transition-state theory on HSE06-D3(BJ)//r2SCAN+rVV10 predicts that bis(ethylcyclopentadienyl)ruthenium adsorbed on a full inhibitor layer of dichlorodimethylsilane (bound by SiMe2Cl2 + H* → SiC2H6Cl* + HCl; 2.8 per nm²) on amorphous SiO2 surface with an OH density of 4.1 nm⁻² (1.45 nm² surface unit cell) (remark: not checked against measurements; one patch of a glass that a learned potential made; the slab has a lower form; with estimated vibrations) has a log10 of the rate constant of molecular desorption in s⁻¹ (150 °C) of 11.4 and a log10 of the rate constant of molecular desorption in s⁻¹ (250 °C) of 12.8.